DFT results

Within PBEsol, V<sub>In</sub><sup>0</sup> (next to 3 As and 1 Sb) in rhombohedral ordered InAs<sub>0.5</sub>Sb<sub>0.5</sub> [#160] (32-atom cell) is found to have a mean outward displacement of first-shell atoms from the defect site of -0.377 angstrom and a maximum host-atom displacement of 0.865 angstrom.
Within SevenNet-0 (machine-learned potential), the (100) face of tetragonal scandium tantalum oxide ScTaO<sub>4</sub> [#119] (3.9 Å film) is found to have a specific surface energy of 0.64 J/m2.
KRbMn2F6 [Fm-3m] was studied in HSE06 (remark: not the ground state), where its largest local spin magnetic moment μ<sub>spin</sub> equals 4.649 μ_B.
Within LDA, Ti substituting for Sc in LuScO3 [P3m1] (1 in 6) is found to have a ΔE<sub>sub</sub> of 2.38 eV.
Within PBEsol+D3, a 2D slab of orthorhombic indium telluride In<sub>2</sub>Te<sub>5</sub> [#36] (1 layer) is found to have an electron affinity (EA) of 3.84 eV.
Within PBEsol, orthorhombic ordered Ge<sub>0.3</sub>Si<sub>0.7</sub> [#44] is found to have a compression modulus of 87 GPa.
The (100) face of tetragonal zirconium copper silicide ZrCuSi<sub>2</sub> [#129] (7.3 Å film) was studied in PET-OMat-S (machine-learned potential), where its specific surface energy equals 1.79 J/m2.
Within BLYP, rhombohedral In<sub>2</sub>Ga<sub>3</sub>As<sub>4</sub>Sb [#160] is found to have a computed E<sub>gap</sub> (HOMO-LUMO) of 0.000 eV.